Simulation summary

| Crystal | Case | Method | Remark | Result |
|---|---|---|---|---|
| amorphous InGaZnO4 with a low mass density of 4.75 g cm⁻³ | hydroxyl's O at interstitial H (charge +1) | r²SCAN with a full core hole | such values missed their lab check; a learned potential made the glass; some sites include a lasting rearrangement of the glass | arithmetic mean of the oxygen K-edge onsets of 16 sites (defined at 0.25 Mb, 1 eV spectral broadening, energy axis calibrated with the measured ZnO peak) 533.21 eV; O K-edge XANES onset energy (minimum across 16 sites, 0.25 Mb cross-section criterion, 1 eV broadening, energy scale aligned with the measured ZnO peak) 532.27 eV; 16-site maximum of the O K-shell photoabsorption threshold E_th (0.25 Mb crossing, 1 eV smearing, calibrated to the experimental ZnO peak position) 534.02 eV; 1σ width of the distribution of O K-edge absorption onset energies over 16 sites 0.43 eV; 3-site average of the K-shell photoabsorption threshold E_th of O in 2-fold In coordination (0.25 Mb crossing, 1 eV smearing, calibrated to the experimental ZnO peak position) 532.72 eV; ⟨E_onset⟩ of O K-edge XAS over the 3 sites bound to 2 In and 1 Zn (σ = 0.25 Mb, 1 eV smearing, energy scale set by the measured ZnO peak) 533.14 eV |
| amorphous In2O3 | O atom (neighbours In at 2.04 Å (which has 5 O), In at 2.07 Å (5 O), In at 2.16 Å (5 O); 2.89 Å from the defect) at an O vacancy (charge 0; the missing O was bonded to 4 In; nearest metals In at 1.6 Å, In at 2.1 Å, In at 2.1 Å and In at 2.7 Å), 1 eV broadening, energy scale calibrated to ZnO's measured peak | LAK with a full core hole on r²SCAN geometries | such values missed their lab check; a learned potential made the glass; it may ionize in a larger cell | O K-edge absorption onset at a cross section of 0.25 Mb 530.98 eV; O K-edge XAS intensity-weighted average energy (IWAE, 528–548 eV) 538.24 eV; O K-edge XAS peak position (1st of 3 peaks) 532.8 eV; O K-edge photoabsorption peak location (no. 2 of 3) 537.2 eV; hν at O K-edge XAS peak 3 of 3 544.1 eV |
| amorphous InGaO_x (In/Ga = 3/1) | O atom (of a hydroxyl; neighbours In at 2.13 Å (which has 6 O), Ga at 2.20 Å (5 O), In at 2.25 Å (5 O); H at 0.972 Å; 0.97 Å from the defect) at interstitial H (charge +1; as a hydroxyl; nearest metals In at 2.8 Å, Ga at 2.9 Å, In at 2.9 Å, In at 3.1 Å and In at 3.1 Å), convolved with a 1 eV broadening function, energies calibrated on the observed peak of ZnO | r²SCAN with a full core hole | such values missed their lab check; a learned potential made the glass; includes a lasting rearrangement of the glass | O K-edge absorption onset at a cross section of 0.25 Mb 533.77 eV; O K-edge XAS intensity-weighted average energy (IWAE, 528–548 eV) 539.19 eV; O K-edge XAS peak position (1st of 3 peaks) 536.3 eV; O K-edge photoabsorption peak location (no. 2 of 3) 538.7 eV; hν at O K-edge XAS peak 3 of 3 541.6 eV |
| amorphous InZnO_x (In/Zn = 1/3) | O atom (neighbours Zn at 1.95 Å (which has 4 O), Zn at 2.01 Å (4 O), Zn at 2.01 Å (3 O), In at 2.08 Å (5 O); 2.77 Å from the defect) at an O vacancy (charge 0; the missing O was bonded to 1 In and 3 Zn; nearest metals Zn at 1.6 Å, Zn at 1.8 Å, In at 1.9 Å, Zn at 3.1 Å and Zn at 3.2 Å), convolved with a 1 eV broadening function, energies calibrated on the observed peak of ZnO | r²SCAN with a full core hole | such values missed their lab check; a learned potential made the glass; it may ionize in a larger cell | O K-edge absorption onset at a cross section of 0.25 Mb 531.65 eV; O K-edge XAS intensity-weighted average energy (IWAE, 528–548 eV) 538.90 eV; O K-edge XAS peak position (1st of 4 peaks) 533.7 eV; O K-edge photoabsorption peak location (no. 2 of 4) 538.7 eV; hν at O K-edge XAS peak 3 of 4 543.5 eV; O K-edge XANES peak energy (peak 4 of 4) 547.2 eV |
| amorphous mixed oxide of indium, gallium and zinc in the atomic proportions 3:1:2 | O atom (neighbours Zn at 1.88 Å (which has 4 O), Zn at 1.91 Å (4 O), In at 2.14 Å (6 O)), melt-quench model no. 2, without defects, 1 eV smearing, energy calibration from the experimental ZnO peak position | r²SCAN with a full core hole | such values missed their lab check; a learned potential made the glass | O K-edge absorption onset at a cross section of 0.25 Mb 531.54 eV; O K-edge XAS intensity-weighted average energy (IWAE, 528–548 eV) 538.49 eV; O K-edge XAS peak position (1st of 3 peaks) 534.1 eV; O K-edge photoabsorption peak location (no. 2 of 3) 540.3 eV; hν at O K-edge XAS peak 3 of 3 546.2 eV |
| amorphous InGaO_x (In/Ga = 1/1) | O atom (neighbours Ga at 1.82 Å (which has 5 O), In at 2.04 Å (6 O), In at 2.13 Å (6 O)), quenched configuration 2, free of defects, after an energy-lowering rearrangement, broadening width 1 eV, measured ZnO peak used as the energy calibration standard | r²SCAN with half a core hole | such values missed their lab check; a learned potential made the glass | O K-edge absorption onset at a cross section of 0.25 Mb 532.14 eV; O K-edge XAS intensity-weighted average energy (IWAE, 528–548 eV) 538.85 eV; O K-edge XAS peak position (1st of 2 peaks) 534.6 eV; O K-edge photoabsorption peak location (no. 2 of 2) 538.4 eV |
| amorphous mixed oxide of indium, gallium and zinc in the atomic proportions 1:3:6 | O atom (of those within 4 Å) whose 1s level changes most at an O vacancy (charge +2) | LAK with a full core hole on r²SCAN geometries | such values missed their lab check; a learned potential made the glass; some sites aren't minima in HSE06; some sites include a lasting rearrangement of the glass | arithmetic mean of the oxygen K-edge onsets of 17 sites (defined at 0.25 Mb, 1 eV spectral broadening, energy axis calibrated with the measured ZnO peak) 531.86 eV; O K-edge XANES onset energy (minimum across 17 sites, 0.25 Mb cross-section criterion, 1 eV broadening, energy scale aligned with the measured ZnO peak) 530.78 eV; 17-site maximum of the O K-shell photoabsorption threshold E_th (0.25 Mb crossing, 1 eV smearing, calibrated to the experimental ZnO peak position) 532.43 eV; 1σ width of the distribution of O K-edge absorption onset energies over 17 sites 0.47 eV; ⟨E_onset⟩ of O K-edge XAS over the 3 sites bound to 2 Ga and 1 Zn (σ = 0.25 Mb, 1 eV smearing, energy scale set by the measured ZnO peak) 532.11 eV; photon energy at which the O K-edge absorption cross-section rises to 0.25 Mb (mean of the 3 sites where the absorber is bonded to 1 In, 1 Ga and 1 Zn, 1 eV broadening, calibrated on the experimental ZnO peak) 531.55 eV |
| amorphous In-Ga-Zn oxide (In:Ga:Zn = 10:1:1) | O atom (neighbours Ga at 1.87 Å (which has 5 O), In at 2.09 Å (6 O), In at 2.19 Å (5 O)), defect-free, quenched sample 3, 1 eV broadening, energy scale calibrated to ZnO's measured peak | LAK with a full core hole on r²SCAN geometries | such values missed their lab check; a learned potential made the glass | O K-edge absorption onset at a cross section of 0.25 Mb 531.65 eV; O K-edge XAS intensity-weighted average energy (IWAE, 528–548 eV) 538.51 eV; O K-edge XAS peak position (1st of 2 peaks) 534.2 eV; O K-edge photoabsorption peak location (no. 2 of 2) 539.2 eV |
| Ga2O3 with an amorphous structure | O atom (neighbours Ga at 1.78 Å (which has 4 O), Ga at 1.78 Å (4 O); 3.63 Å from the defect) at an O vacancy (charge 0; the missing O was bonded to 3 Ga; nearest metals Ga at 1.3 Å, Ga at 1.7 Å, Ga at 2.4 Å, Ga at 3.3 Å and Ga at 3.7 Å), convolved with a 1 eV broadening function, energies calibrated on the observed peak of ZnO | r²SCAN with half a core hole | such values missed their lab check; a learned potential made the glass | O K-edge absorption onset at a cross section of 0.25 Mb 531.80 eV; O K-edge XAS intensity-weighted average energy (IWAE, 528–548 eV) 539.16 eV; O K-edge XAS peak position (1st of 3 peaks) 535.7 eV; O K-edge photoabsorption peak location (no. 2 of 3) 539.4 eV; hν at O K-edge XAS peak 3 of 3 543.5 eV |
| amorphous mixed oxide of indium, gallium and zinc in the atomic proportions 5:1:3 | O atom (neighbours In at 2.09 Å (which has 5 O), In at 2.11 Å (5 O), In at 2.15 Å (5 O); 1.93 Å from the defect) at an O vacancy (charge +2; the missing O was bonded to 4 In; nearest metals In at 2.1 Å, In at 2.4 Å, In at 2.5 Å, In at 2.6 Å and Zn at 3.7 Å), convolved with a 1 eV broadening function, energies calibrated on the observed peak of ZnO | LAK with a full core hole on r²SCAN geometries | such values missed their lab check; a learned potential made the glass | O K-edge absorption onset at a cross section of 0.25 Mb 530.99 eV; O K-edge XAS intensity-weighted average energy (IWAE, 528–548 eV) 538.17 eV; O K-edge XAS peak position (1st of 3 peaks) 532.8 eV; O K-edge photoabsorption peak location (no. 2 of 3) 536.2 eV; hν at O K-edge XAS peak 3 of 3 540.7 eV |
| amorphous mixed oxide of indium, gallium and zinc in the atomic proportions 1:3:2 | O atom (neighbours Ga at 1.79 Å (which has 4 O), Zn at 1.93 Å (5 O), Zn at 1.94 Å (4 O)), melt-quench model no. 2, without defects, 1 eV smearing, energy calibration from the experimental ZnO peak position | LAK with a full core hole on r²SCAN geometries | such values missed their lab check; a learned potential made the glass | O K-edge absorption onset at a cross section of 0.25 Mb 532.00 eV; O K-edge XAS intensity-weighted average energy (IWAE, 528–548 eV) 538.55 eV; O K-edge XAS peak position (1st of 4 peaks) 535.1 eV; O K-edge photoabsorption peak location (no. 2 of 4) 536.4 eV; hν at O K-edge XAS peak 3 of 4 538.1 eV; O K-edge XANES peak energy (peak 4 of 4) 541.0 eV |
| amorphous mixed oxide of indium, gallium and zinc in the atomic proportions 5:1:6 | O atom (neighbours Ga at 1.84 Å (which has 4 O), In at 2.21 Å (6 O), In at 2.36 Å (5 O)), melt-quench model no. 3, without defects, 1 eV smearing, energy calibration from the experimental ZnO peak position | LAK with a full core hole on r²SCAN geometries | such values missed their lab check; a learned potential made the glass | O K-edge absorption onset at a cross section of 0.25 Mb 531.48 eV; O K-edge XAS intensity-weighted average energy (IWAE, 528–548 eV) 538.02 eV; O K-edge XAS peak position (1st of 3 peaks) 532.8 eV; O K-edge photoabsorption peak location (no. 2 of 3) 537.0 eV; hν at O K-edge XAS peak 3 of 3 540.2 eV |